Calculated properties

r2SCAN+rVV10 gives H_i near the a-HfO<sub>2</sub>/1L-WSe<sub>2</sub> interface (0.4 Å into the monolayer WSe2 from interface 1, bonded to 1 O at charge +1, bonded to 1 Hf at charge -1) (remark: one site in one model; its depth differs with its charge; the same calculation in HSE06 missed its lab check) a Hubbard U of the defect level, U_eff, with q = 0 as the middle charge state of -2.56 eV.
r²SCAN gives the N-for-O substitution in amorphous In-Zn oxide with 1 In to every 5 Zn (at an O site originally bonded to Zn at 1.93 Å, Zn at 1.99 Å, Zn at 2.04 Å, Zn at 2.07 Å) (remark: a learned potential made the glass; not checked against measurements, and a related check on crystals missed; a single hole may be bound too weakly; one site in one model; in a larger cell the conduction band may take its electrons) an effective Hubbard correlation energy U of the defect of 0.07 eV.
HSE06 predicts that a peroxide O-O dimer (self-trapped holes, defect charge +2) in amorphous In-Ga-O (1:5 In:Ga) (on atoms within a few Å of an O site at the top of the valence band, originally bonded to Ga at 1.77 Å, Ga at 1.81 Å) (remark: a learned potential made the glass; not checked against measurements, and a related check on crystals missed; a single hole may be bound too weakly; one site in one model) has an effective Hubbard correlation energy U of the defect of -0.43 eV.
TASK predicts that O_i point defect near the interface of a-Al<sub>2</sub>O<sub>3</sub> on a-InGaZnO<sub>4</sub> (2.3 Å into the amorphous InGaZnO4 from interface 1, bonded to 2 O at charge +2, bonded to 2 Ga + 1 Zn at charge -2) (remark: one site in one model; includes a wider rearrangement of the stack; the defect moves or rebonds away from this site; not converged with the cell's size; the same calculation in HSE06 missed its lab check) has a Hubbard U of the defect level, U_eff, with q = -1 as the middle charge state of -0.02 eV.
HSE06 (relaxed in HSE06) gives N on O's site in amorphous InGaZnO4 of low density (5.24 g/cm³) (at an O site originally bonded to Ga at 1.91 Å, Zn at 1.95 Å, In at 2.17 Å) (remark: a learned potential made the glass; not checked against measurements, and a related check on crystals missed; one site in one model) an effective Hubbard correlation energy U of the defect of 0.68 eV.
HSE06 (relaxed in HSE06) gives the N_O defect in a-In-Ga-Zn-O with a cation ratio of In:Ga:Zn = 1:2:1 (at an O site originally bonded to Ga at 1.82 Å, Ga at 1.90 Å, In at 2.20 Å) (remark: a learned potential made the glass; not checked against measurements, and a related check on crystals missed; one site in one model) an effective Hubbard correlation energy U of the defect of -0.11 eV.
HSE06 (relaxed in HSE06) gives the N-for-O substitution in amorphous In-Ga oxide with 1 In to every 1 Ga (at an O site originally bonded to Ga at 1.84 Å, Ga at 1.84 Å, In at 2.18 Å) (remark: a learned potential made the glass; not checked against measurements, and a related check on crystals missed; one site in one model; includes a lasting rearrangement of the glass) an effective Hubbard correlation energy U of the defect of -0.04 eV.
TASK predicts that interstitial H near the interfaces of the Hf<sub>0.5</sub>Zr<sub>0.5</sub>O<sub>2</sub>/SiO<sub>2</sub> stack on Si(001) (4.8 Å into the amorphous Hf0.5Zr0.5O2 from interface 2, the first interface of SiO2 with Hf0.5Zr0.5O2, bonded to 1 O at charge +1, bonded to 1 Hf + 2 Zr at charge -1) (remark: one site in one model; the H stays a proton, with its electrons on the stack's own atoms; the same calculation in HSE06 missed its lab check) has a Hubbard U of the defect level, U_eff, with q = 0 as the middle charge state of -2.36 eV.
TASK predicts that interstitial H near the interface of SiO2 on Si(110) (0.0 Å into the Si from interface 2, bonded to 1 O at charge +1, bonded to 1 Si at charge -1) (remark: one site in one model; a charge may be bound only by the small cell; its depth differs with its charge; the same calculation in HSE06 missed its lab check) has a Hubbard U of the defect level, U_eff, with q = 0 as the middle charge state of -0.36 eV.
r²SCAN gives V_N near the interfaces of Si<sub>3</sub>N<sub>4</sub> on polar-terminated Al<sub>0.25</sub>Ga<sub>0.75</sub>N (2.3 Å into the amorphous Si3N4 from interface 2, the N face, (000-1), of Al0.25Ga0.75N against Si3N4, at a site bonded to 3 Si) (remark: one site in one model; the defect moves or rebonds away from this site; not converged with the cell's size; the same calculation in HSE06 missed its lab check) a Hubbard U of the defect level, U_eff, with q = -2 as the middle charge state of -1.23 eV.
TASK predicts that a dangling bond on Ge bonded to three Ge atoms near the interface of nitrogen-incorporated GeO<sub>2</sub> on Ge(001) (0.9 Å into the Ge from interface 2) (remark: one site in one model; the same calculation in HSE06 failed its lab check on Si and SiC) has a Hubbard U of the defect level, U_eff, with q = 0 as the middle charge state of 0.54 eV.
HISS predicts that N vacancy close to the Si(001)/Si<sub>2</sub>N<sub>2</sub>O interface (0.4 Å into the Si from interface 2, at a site bonded to 3 Si) (remark: one site in one model; the carrier is trapped on other atoms nearby; the same calculation in HSE06 missed its lab check) has a Hubbard U of the defect level, U_eff, with q = +2 as the middle charge state of 0.53 eV and a Hubbard U of the defect level, U_eff, with q = +1 as the middle charge state of 1.81 eV.
r²SCAN gives an O vacancy near the interface of SiO2 on the polar faces of 4H-SiC (4.0 Å into the amorphous SiO2 from interface 1, the Si face, (0001), of 4H-SiC against SiO2, at a site bonded to 2 Si) (remark: one site in one model; a nearby site is lower; a lower state of another sort isn't counted; the same calculation in HSE06 missed its lab check) a Hubbard U of the defect level, U_eff, with q = +1 as the middle charge state of 0.09 eV.
HSE06 predicts that the N_O defect in a-In-Ga-Zn-O with a cation ratio of In:Ga:Zn = 10:1:1 (at an O site originally bonded to In at 2.11 Å, In at 2.18 Å, In at 2.20 Å, In at 2.44 Å) (remark: a learned potential made the glass; not checked against measurements, and a related check on crystals missed; a single hole may be bound too weakly; one site in one model) has an effective Hubbard correlation energy U of the defect of -0.57 eV.
HSE06 (relaxed in HSE06) predicts that interstitial O in a non-crystalline In-Ga-Zn mixed oxide (In:Ga:Zn = 3:2:1 by moles of metal) (at a site where it rests at charge 0 as a peroxide ion, with O bonded to Ga at 1.94 Å, Ga at 2.00 Å, and O bonded to Zn at 1.97 Å, Zn at 2.35 Å) (remark: a learned potential made the glass; not checked against measurements, and a related check on crystals missed; one site in one model) has an effective Hubbard correlation energy U of the defect of -0.34 eV.
r²SCAN predicts that interstitial O in amorphous In-Ga-Zn oxide (In:Ga:Zn = 4:1:1) (at a site where it rests at charge 0 as a peroxide ion, with O bonded to Zn at 2.04 Å, In at 2.20 Å, In at 2.46 Å, and O bonded to In at 2.10 Å, In at 2.35 Å) (remark: a learned potential made the glass; not checked against measurements, and a related check on crystals missed; a single hole may be bound too weakly; one site in one model) has an effective Hubbard correlation energy U of the defect of -0.58 eV.
HSE06 gives V_O near the interfaces of a HfO<sub>2</sub>/SiO<sub>2</sub> bilayer on Si(110) (1.6 Å into the amorphous SiO2 from interface 2, the first interface of SiO2 with HfO2, at a site bonded to 2 Si) (remark: one site in one model; not converged with the cell's size; this method missed its lab check) a Hubbard U of the defect level, U_eff, with q = +1 as the middle charge state of -2.86 eV.
HSE06 (relaxed in HSE06) gives N on O's site in amorphous In-Ga-Zn oxide (In:Ga:Zn = 2:2:1) (at an O site originally bonded to In at 2.12 Å, Zn at 2.13 Å, In at 2.19 Å, In at 2.25 Å) (remark: a learned potential made the glass; not checked against measurements, and a related check on crystals missed; one site in one model) an effective Hubbard correlation energy U of the defect of -0.63 eV.
HSE06 gives N on O's site in amorphous Ga-Zn oxide (Ga:Zn = 5:1) (at an O site originally bonded to Ga at 1.86 Å, Ga at 1.89 Å, Ga at 1.98 Å) (remark: a learned potential made the glass; not checked against measurements, and a related check on crystals missed; a single hole may be bound too weakly; one site in one model; may include the glass's own relaxation) an effective Hubbard correlation energy U of the defect of 0.30 eV.
HSE06 (relaxed in HSE06) predicts that (O<sub>2</sub>)_i in amorphous In–Ga–Zn–O (In:Ga:Zn = 3:1:1) (at a site beside a void where it rests at charge 0 as a triplet O2 molecule, with O bonded to no metal, and O bonded to no metal) (remark: a learned potential made the glass; not checked against measurements, and a related check on crystals missed; one site in one model) has an effective Hubbard correlation energy U of the defect of -0.34 eV.
TASK predicts that an O vacancy near the interface of amorphous HfO2 on amorphous Al2O3 (5.1 Å into the amorphous Al2O3 from interface 2, at a site bonded to 3 Al) (remark: one site in one model; not converged with the cell's size; a lower structure may be missing; the same calculation in HSE06 missed its lab check) has a Hubbard U of the defect level, U_eff, with q = +1 as the middle charge state of -0.99 eV.
HSE06 predicts that interstitial O in a non-crystalline In-Ga-Zn mixed oxide (In:Ga:Zn = 1:1:2 by moles of metal) (at a site where it rests at charge 0 as a peroxide ion, with O bonded to Ga at 1.89 Å, Ga at 1.97 Å, and O bonded to Zn at 2.10 Å, In at 2.14 Å) (remark: a learned potential made the glass; not checked against measurements, and a related check on crystals missed; a single hole may be bound too weakly; one site in one model; includes a lasting rearrangement of the glass) has an effective Hubbard correlation energy U of the defect of -0.69 eV.
DD-PBE0 gives the N-for-O substitution in amorphous In-Ga oxide with 3 In to every 1 Ga (at an O site originally bonded to Ga at 1.97 Å, In at 2.12 Å, In at 2.19 Å, In at 2.32 Å) (remark: a learned potential made the glass; not checked against measurements, and a related check on crystals missed; a single hole may be bound too weakly; one site in one model) an effective Hubbard correlation energy U of the defect of 0.08 eV.
HSE06 (relaxed in HSE06) gives a peroxide-type STH defect (q = +2) in a-InGaZnO (In/Ga/Zn = 3/1/2) (on atoms within a few Å of an O site at the top of the valence band, originally bonded to Ga at 1.97 Å, Zn at 1.97 Å, Zn at 2.01 Å, Zn at 2.03 Å) (remark: a learned potential made the glass; not checked against measurements, and a related check on crystals missed; one site in one model) an effective Hubbard correlation energy U of the defect of -0.47 eV.